Formula  Case  Method  Remark  Initial-state ΔBE(O 1s) vs. the O mean in the defect-free film [eV]  O 1s BE shift (initial state only, same atom, defective minus pristine) [eV]
amorphous oxide of Ga and Zn in the atomic ratio 5:1  O atom (bonded to 2 Ga and 1 Zn; 3.74 Å from the defect) at interstitial H (charge +1; as a hydroxyl; nearest metals Ga at 2.3 Å, Ga at 2.4 Å, Zn at 2.4 Å, Ga at 2.7 Å and Ga at 2.8 Å)  r²SCAN  not checked against measurements; a learned potential made the glass; without the cell's charged background, about 0.2 eV higher per unit of positive charge; with the core hole its sign may differ  0.47  0.11